Computed values

Calculations on ZnRhTe [F-43m] (-1.2% biaxial strain in the (110) plane) with DFT-PBEsol yield a V/N of 18.7 Å³/atom.